Task: estimate the r²SCAN result for KPt5(CN)11 (C2).
Answer: formation energy per atom 0.1 eV atom⁻¹